Calculated properties

DFT (r2SCAN) run on α-MgH2, copper dopant on a magnesium site, site fraction 1/16 finished: lattice parameter a = 4.436 angstrom, unit-cell parameter c = 2.980 angstrom, mean dopant-site bond length (CN = 6) = 1.774 angstrom, ΔV_atom/V_atom = -1.929 %
DFT (PBEsol) run on Pd2Si (P31m), silver dopant on a palladium site (4-fold site), site fraction 1/18 finished: lattice parameter a = 6.504 angstrom, unit-cell parameter c = 3.434 angstrom, mean dopant-site bond length (CN = 4) = 2.526 angstrom, ΔV_atom/V_atom = 0.652 %